When NiAl3 (Pnma) is calculated with r²SCAN, the spin polarisation of the current, negative for the minority spin is 0.00 %, the lowest plasma frequency of any direction is 4.62 eV, the highest plasma frequency of any direction is 5.20 eV, the resistivity times mean free path is 15.7 10⁻¹⁶ Ω m², the resistivity times mean free path, along the best axis is 13.5 10⁻¹⁶ Ω m² and the resistivity times mean free path, along the worst axis is 18.4 10⁻¹⁶ Ω m². We ran r²SCAN on orthorhombic ZrCu7Al5 (Imm2, no. 44) and found that its spin polarisation of the current, negative for the minority spin is 0.00 %, its lowest plasma frequency of any direction is 3.92 eV, its highest plasma frequency of any direction is 5.44 eV, its resistivity times mean free path is 16.6 10⁻¹⁶ Ω m², its resistivity times mean free path, along the best axis is 11.2 10⁻¹⁶ Ω m² and its resistivity times mean free path, along the worst axis is 22.2 10⁻¹⁶ Ω m². When monoclinic Co3AlSi5 (C2/c, no. 15) is calculated with r²SCAN, the spin polarisation of the current, negative for the minority spin is 0.00 %, the lowest plasma frequency of any direction is 4.71 eV, the highest plasma frequency of any direction is 5.44 eV, the resistivity times mean free path is 11.7 10⁻¹⁶ Ω m², the resistivity times mean free path, along the best axis is 10.0 10⁻¹⁶ Ω m² and the resistivity times mean free path, along the worst axis is 13.1 10⁻¹⁶ Ω m². We ran r²SCAN on GdAl3 (P63/mmc) and found that its spin polarisation of the current, negative for the minority spin is 0.00 %, its lowest plasma frequency of any direction is 2.78 eV, its highest plasma frequency of any direction is 5.01 eV, its resistivity times mean free path is 22.3 10⁻¹⁶ Ω m², its resistivity times mean free path, along the best axis is 12.4 10⁻¹⁶ Ω m² and its resistivity times mean free path, along the worst axis is 37.0 10⁻¹⁶ Ω m². When L12 HfIr3 is calculated with r²SCAN, the spin polarisation of the current, negative for the minority spin is 0.00 %, the lowest plasma frequency of any direction is 5.94 eV, the highest plasma frequency of any direction is 5.94 eV, the resistivity times mean free path is 8.5 10⁻¹⁶ Ω m², the resistivity times mean free path, along the best axis is 8.5 10⁻¹⁶ Ω m² and the resistivity times mean free path, along the worst axis is 8.5 10⁻¹⁶ Ω m². When cubic NiSi2 (Fm-3m, no. 225) is calculated with r²SCAN, the spin polarisation of the current, negative for the minority spin is 0.00 %, the lowest plasma frequency of any direction is 5.46 eV, the highest plasma frequency of any direction is 5.46 eV, the resistivity times mean free path is 13.6 10⁻¹⁶ Ω m², the resistivity times mean free path, along the best axis is 13.6 10⁻¹⁶ Ω m² and the resistivity times mean free path, along the worst axis is 13.6 10⁻¹⁶ Ω m². When B2 NiAl (Pm-3m, no. 221) is calculated with r²SCAN, the spin polarisation of the current, negative for the minority spin is 0.00 %, the lowest plasma frequency of any direction is 7.34 eV, the highest plasma frequency of any direction is 7.34 eV, the resistivity times mean free path is 7.3 10⁻¹⁶ Ω m², the resistivity times mean free path, along the best axis is 7.3 10⁻¹⁶ Ω m² and the resistivity times mean free path, along the worst axis is 7.3 10⁻¹⁶ Ω m². When L21 Co2NbAl is calculated with r²SCAN, the spin polarisation of the current, negative for the minority spin is 100 %, the lowest plasma frequency of any direction is 3.03 eV, the highest plasma frequency of any direction is 3.03 eV, the resistivity times mean free path is 25.9 10⁻¹⁶ Ω m², the resistivity times mean free path, along the best axis is 25.9 10⁻¹⁶ Ω m² and the resistivity times mean free path, along the worst axis is 25.9 10⁻¹⁶ Ω m². We ran r²SCAN on B2 LuIr (Pm-3m) and found that its spin polarisation of the current, negative for the minority spin is 0.00 %, its lowest plasma frequency of any direction is 3.91 eV, its highest plasma frequency of any direction is 3.91 eV, its resistivity times mean free path is 20.0 10⁻¹⁶ Ω m², its resistivity times mean free path, along the best axis is 20.0 10⁻¹⁶ Ω m² and its resistivity times mean free path, along the worst axis is 20.0 10⁻¹⁶ Ω m². We ran r²SCAN on hexagonal FeGa2Al6 (P-62m, no. 189) and found that its spin polarisation of the current, negative for the minority spin is 0.00 %, its lowest plasma frequency of any direction is 2.91 eV, its highest plasma frequency of any direction is 7.32 eV, its resistivity times mean free path is 17.4 10⁻¹⁶ Ω m², its resistivity times mean free path, along the best axis is 8.1 10⁻¹⁶ Ω m² and its resistivity times mean free path, along the worst axis is 41.3 10⁻¹⁶ Ω m². We ran r²SCAN on orthorhombic ThFeAl4 (Pmma, no. 51) and found that its spin polarisation of the current, negative for the minority spin is 0.00 %, its lowest plasma frequency of any direction is 1.44 eV, its highest plasma frequency of any direction is 2.06 eV, its resistivity times mean free path is 52.2 10⁻¹⁶ Ω m², its resistivity times mean free path, along the best axis is 43.5 10⁻¹⁶ Ω m² and its resistivity times mean free path, along the worst axis is 69.7 10⁻¹⁶ Ω m². When CoNiAl2 (P4/mmm) is calculated with r²SCAN, the spin polarisation of the current, negative for the minority spin is 44 %, the lowest plasma frequency of any direction is 5.56 eV, the highest plasma frequency of any direction is 6.37 eV, the resistivity times mean free path is 9.7 10⁻¹⁶ Ω m², the resistivity times mean free path, along the best axis is 8.9 10⁻¹⁶ Ω m² and the resistivity times mean free path, along the worst axis is 11.9 10⁻¹⁶ Ω m². We ran r²SCAN on orthorhombic CaCu2Al5 (Immm, no. 71) and found that its spin polarisation of the current, negative for the minority spin is 0.00 %, its lowest plasma frequency of any direction is 4.59 eV, its highest plasma frequency of any direction is 6.18 eV, its resistivity times mean free path is 16.1 10⁻¹⁶ Ω m², its resistivity times mean free path, along the best axis is 12.0 10⁻¹⁶ Ω m² and its resistivity times mean free path, along the worst axis is 19.7 10⁻¹⁶ Ω m². When hexagonal DyCuPb (P63mc, no. 186) is calculated with r²SCAN, the spin polarisation of the current, negative for the minority spin is 0.00 %, the lowest plasma frequency of any direction is 1.36 eV, the highest plasma frequency of any direction is 2.29 eV, the resistivity times mean free path is 72.8 10⁻¹⁶ Ω m², the resistivity times mean free path, along the best axis is 59.5 10⁻¹⁶ Ω m² and the resistivity times mean free path, along the worst axis is 130.8 10⁻¹⁶ Ω m². We ran r²SCAN on tetragonal Y2FeAl8 (P4/mmm, no. 123) and found that its spin polarisation of the current, negative for the minority spin is 0.00 %, its lowest plasma frequency of any direction is 3.15 eV, its highest plasma frequency of any direction is 3.38 eV, its resistivity times mean free path is 25.4 10⁻¹⁶ Ω m², its resistivity times mean free path, along the best axis is 24.4 10⁻¹⁶ Ω m² and its resistivity times mean free path, along the worst axis is 27.6 10⁻¹⁶ Ω m². We ran r²SCAN on tetragonal HfMo2Al4 (I4/mmm, no. 139) and found that its spin polarisation of the current, negative for the minority spin is 0.00 %, its lowest plasma frequency of any direction is 3.18 eV, its highest plasma frequency of any direction is 3.50 eV, its resistivity times mean free path is 20.5 10⁻¹⁶ Ω m², its resistivity times mean free path, along the best axis is 19.1 10⁻¹⁶ Ω m² and its resistivity times mean free path, along the worst axis is 21.3 10⁻¹⁶ Ω m². We ran r²SCAN on hexagonal BaFe2Al9 (P6/mmm, no. 191) and found that its spin polarisation of the current, negative for the minority spin is 0.00 %, its lowest plasma frequency of any direction is 2.44 eV, its highest plasma frequency of any direction is 2.46 eV, its resistivity times mean free path is 26.7 10⁻¹⁶ Ω m², its resistivity times mean free path, along the best axis is 26.0 10⁻¹⁶ Ω m² and its resistivity times mean free path, along the worst axis is 27.1 10⁻¹⁶ Ω m². We ran r²SCAN on rhombohedral CaNi3 (R-3m, no. 166) and found that its spin polarisation of the current, negative for the minority spin is 15 %, its lowest plasma frequency of any direction is 2.69 eV, its highest plasma frequency of any direction is 3.28 eV, its resistivity times mean free path is 16.0 10⁻¹⁶ Ω m², its resistivity times mean free path, along the best axis is 14.6 10⁻¹⁶ Ω m² and its resistivity times mean free path, along the worst axis is 19.7 10⁻¹⁶ Ω m². We ran r²SCAN on fluorite-type CoSi2 (Fm-3m) and found that its spin polarisation of the current, negative for the minority spin is 0.00 %, its lowest plasma frequency of any direction is 6.54 eV, its highest plasma frequency of any direction is 6.54 eV, its resistivity times mean free path is 9.3 10⁻¹⁶ Ω m², its resistivity times mean free path, along the best axis is 9.3 10⁻¹⁶ Ω m² and its resistivity times mean free path, along the worst axis is 9.3 10⁻¹⁶ Ω m². We ran r²SCAN on orthorhombic LuCoAl (Amm2, no. 38) and found that its spin polarisation of the current, negative for the minority spin is 0.00 %, its lowest plasma frequency of any direction is 1.27 eV, its highest plasma frequency of any direction is 1.87 eV, its resistivity times mean free path is 35.6 10⁻¹⁶ Ω m², its resistivity times mean free path, along the best axis is 29.8 10⁻¹⁶ Ω m² and its resistivity times mean free path, along the worst axis is 56.5 10⁻¹⁶ Ω m². We ran r²SCAN on tetragonal Ni4Cu3Al (I4/mmm, no. 139) and found that its spin polarisation of the current, negative for the minority spin is 0.00 %, its lowest plasma frequency of any direction is 4.39 eV, its highest plasma frequency of any direction is 4.50 eV, its resistivity times mean free path is 11.2 10⁻¹⁶ Ω m², its resistivity times mean free path, along the best axis is 10.9 10⁻¹⁶ Ω m² and its resistivity times mean free path, along the worst axis is 11.8 10⁻¹⁶ Ω m². We ran r²SCAN on L21 Ir2MnGa and found that its spin polarisation of the current, negative for the minority spin is 0.00 %, its lowest plasma frequency of any direction is 4.51 eV, its highest plasma frequency of any direction is 4.51 eV, its resistivity times mean free path is 12.8 10⁻¹⁶ Ω m², its resistivity times mean free path, along the best axis is 12.8 10⁻¹⁶ Ω m² and its resistivity times mean free path, along the worst axis is 12.8 10⁻¹⁶ Ω m². We ran r²SCAN on orthorhombic Rh5Ge2Si (Pbam, no. 55) and found that its spin polarisation of the current, negative for the minority spin is 0.00 %, its lowest plasma frequency of any direction is 2.01 eV, its highest plasma frequency of any direction is 2.96 eV, its resistivity times mean free path is 19.5 10⁻¹⁶ Ω m², its resistivity times mean free path, along the best axis is 16.0 10⁻¹⁶ Ω m² and its resistivity times mean free path, along the worst axis is 29.0 10⁻¹⁶ Ω m². When orthorhombic LaNi2Al3 (Cmcm, no. 63) is calculated with r²SCAN, the spin polarisation of the current, negative for the minority spin is 0.00 %, the lowest plasma frequency of any direction is 2.89 eV, the highest plasma frequency of any direction is 3.76 eV, the resistivity times mean free path is 20.7 10⁻¹⁶ Ω m², the resistivity times mean free path, along the best axis is 15.9 10⁻¹⁶ Ω m² and the resistivity times mean free path, along the worst axis is 25.0 10⁻¹⁶ Ω m². When CaLuIr4 (F-43m) is calculated with r²SCAN, the spin polarisation of the current, negative for the minority spin is 0.00 %, the lowest plasma frequency of any direction is 3.63 eV, the highest plasma frequency of any direction is 3.63 eV, the resistivity times mean free path is 13.4 10⁻¹⁶ Ω m², the resistivity times mean free path, along the best axis is 13.4 10⁻¹⁶ Ω m² and the resistivity times mean free path, along the worst axis is 13.4 10⁻¹⁶ Ω m². We ran r²SCAN on trigonal Co2AlSi2 (P-3m1, no. 164) and found that its spin polarisation of the current, negative for the minority spin is 0.00 %, its lowest plasma frequency of any direction is 3.73 eV, its highest plasma frequency of any direction is 4.84 eV, its resistivity times mean free path is 14.2 10⁻¹⁶ Ω m², its resistivity times mean free path, along the best axis is 12.0 10⁻¹⁶ Ω m² and its resistivity times mean free path, along the worst axis is 22.0 10⁻¹⁶ Ω m². When ScRh2Sn2 (P4/nmm) is calculated with r²SCAN, the spin polarisation of the current, negative for the minority spin is 0.00 %, the lowest plasma frequency of any direction is 3.44 eV, the highest plasma frequency of any direction is 4.08 eV, the resistivity times mean free path is 15.2 10⁻¹⁶ Ω m², the resistivity times mean free path, along the best axis is 13.7 10⁻¹⁶ Ω m² and the resistivity times mean free path, along the worst axis is 19.1 10⁻¹⁶ Ω m². When TiAl2 (Cmmm) is calculated with r²SCAN, the spin polarisation of the current, negative for the minority spin is 0.00 %, the lowest plasma frequency of any direction is 3.00 eV, the highest plasma frequency of any direction is 4.07 eV, the resistivity times mean free path is 19.2 10⁻¹⁶ Ω m², the resistivity times mean free path, along the best axis is 15.1 10⁻¹⁶ Ω m² and the resistivity times mean free path, along the worst axis is 25.1 10⁻¹⁶ Ω m². We ran r²SCAN on orthorhombic WIr2 (Cmcm, no. 63) and found that its spin polarisation of the current, negative for the minority spin is 0.00 %, its lowest plasma frequency of any direction is 2.69 eV, its highest plasma frequency of any direction is 6.08 eV, its resistivity times mean free path is 12.7 10⁻¹⁶ Ω m², its resistivity times mean free path, along the best axis is 7.1 10⁻¹⁶ Ω m² and its resistivity times mean free path, along the worst axis is 30.9 10⁻¹⁶ Ω m². When cubic CoCu3Al4 (Im-3m, no. 229) is calculated with r²SCAN, the spin polarisation of the current, negative for the minority spin is 0.00 %, the lowest plasma frequency of any direction is 5.81 eV, the highest plasma frequency of any direction is 5.81 eV, the resistivity times mean free path is 11.6 10⁻¹⁶ Ω m², the resistivity times mean free path, along the best axis is 11.6 10⁻¹⁶ Ω m² and the resistivity times mean free path, along the worst axis is 11.6 10⁻¹⁶ Ω m². When tetragonal Fe2Co2Al7 (I4/mmm, no. 139) is calculated with r²SCAN, the spin polarisation of the current, negative for the minority spin is 0.00 %, the lowest plasma frequency of any direction is 0.53 eV, the highest plasma frequency of any direction is 2.57 eV, the resistivity times mean free path is 41.3 10⁻¹⁶ Ω m², the resistivity times mean free path, along the best axis is 28.7 10⁻¹⁶ Ω m² and the resistivity times mean free path, along the worst axis is 357.2 10⁻¹⁶ Ω m². We ran r²SCAN on orthorhombic Ti2Rh5Sn (Pbam, no. 55) and found that its spin polarisation of the current, negative for the minority spin is 0.00 %, its lowest plasma frequency of any direction is 1.91 eV, its highest plasma frequency of any direction is 3.38 eV, its resistivity times mean free path is 22.6 10⁻¹⁶ Ω m², its resistivity times mean free path, along the best axis is 15.1 10⁻¹⁶ Ω m² and its resistivity times mean free path, along the worst axis is 46.8 10⁻¹⁶ Ω m².